Calculated properties

When Ga2Cu2TeS3 [C2] is calculated with r2SCAN, the hole polaron effective mass is 0.59 m₀.

When Ba5Te4Se [Immm] is calculated with r²SCAN+rVV10 and r²SCAN, the hole polaron effective mass is 0.95 m₀.

When SnAgLaTe3 [P21/m] is calculated with r²SCAN+rVV10 and r²SCAN, the hole polaron effective mass is 0.38 m₀.

When Cd2GeSiAs4 [I-4] is calculated with r²SCAN+rVV10 and r²SCAN, the hole polaron effective mass is 0.18 m₀.

When CuZn2AlSe4 [I-42m] is calculated with r2SCAN, the hole polaron effective mass is 0.89 m₀.

We ran r2SCAN on InO [I4/mmm] and found that its hole polaron effective mass is 0.53 m₀.

When CdCu2SiTeSe3 [Cm] is calculated with r2SCAN, the hole polaron effective mass is 0.66 m₀.

When Hf3GeO8 [I-42m] is calculated with r2SCAN, the hole polaron effective mass is 6.9 m₀.

When Zn3SeS2 [Cc] is calculated with r2SCAN, the hole polaron effective mass is 0.86 m₀.

We ran r²SCAN+rVV10 and r²SCAN on Ba2Ca2Bi2Se [I4/mmm] and found that its hole polaron effective mass is 0.79 m₀.

When NbSr2N3 [C2/c] is calculated with r2SCAN, the hole polaron effective mass is 4.4 m₀.

We ran r2SCAN on ZnLi2GeS4 [Pc] and found that its hole polaron effective mass is 1.7 m₀.